Formula  Space group  Functional  Result
SrRhF6  R-3  SevenNet-l3i5 (machine-learned potential)  VRH shear modulus G 11.20 GPa; Young's modulus (Voigt–Reuss–Hill average) 26.83 GPa; C11 24.68 GPa; C12 0.73 GPa; C13 14.60 GPa; C33 43.61 GPa
GaAl2BAs4  Amm2  PET-OMAD-S (machine-learned potential)  VRH shear modulus G 41.46 GPa; Young's modulus (Voigt–Reuss–Hill average) 105.2 GPa; isotropic Poisson ratio (VRH) 0.268; Vickers hardness (empirical model) 6.261 GPa; polycrystalline P-wave velocity 5.446 km/s; transverse sound velocity vt of the polycrystalline aggregate 3.065 km/s
Sc4RhIn intermetallic  P4/mmm  MACE-MPA-0 (machine-learned potential)  VRH shear modulus G 29.17 GPa; Young's modulus (Voigt–Reuss–Hill average) 76.49 GPa; C11 108.5 GPa; C12 38.51 GPa; C13 57.53 GPa; C33 83.29 GPa
Na2TlPO4  I-42m  SevenNet-l3i5+D3(BJ) (machine-learned potential)  VRH shear modulus G 17.51 GPa; Young's modulus (Voigt–Reuss–Hill average) 47.37 GPa; C11 101.3 GPa; C12 38.07 GPa; C13 41.83 GPa; C33 56.12 GPa
ordered Cs0.5Rb0.5AuClF2  Cm  PET-MAD-S 1.6 (machine-learned potential)  VRH shear modulus G 5.75 GPa; Young's modulus (Voigt–Reuss–Hill average) 15.10 GPa; largest normal-mode wavenumber at the simulation cell's Brillouin-zone center 583.2 cm-1; excess enthalpy over a mechanical mixture of C2/m CsAuClF2 and C2/m RbAuClF2 0.733 meV/atom; isotropic Poisson ratio (VRH) 0.314; polycrystalline P-wave velocity 2.066 km/s
LiMgIrSn intermetallic  F-43m  PET-OMAD-S (machine-learned potential)  VRH shear modulus G 43.40 GPa; Young's modulus (Voigt–Reuss–Hill average) 114.3 GPa; C11 128.1 GPa; C12 92.38 GPa; C44 77.54 GPa; isotropic Poisson ratio (VRH) 0.317
Hf2ZrRh intermetallic  P4/mmm  PET-OMAD-S (machine-learned potential)  VRH shear modulus G 46.54 GPa; Young's modulus (Voigt–Reuss–Hill average) 123.5 GPa; C11 171.0 GPa; C12 115.7 GPa; C13 87.43 GPa; C33 154.1 GPa
InGaAsBi  I212121  PET-OMAD-S (machine-learned potential)  VRH shear modulus G 19.33 GPa; Young's modulus (Voigt–Reuss–Hill average) 50.81 GPa; isotropic Poisson ratio (VRH) 0.315; polycrystalline P-wave velocity 3.305 km/s; transverse sound velocity vt of the polycrystalline aggregate 1.719 km/s; Debye temperature from elastic wave velocities 184.9 K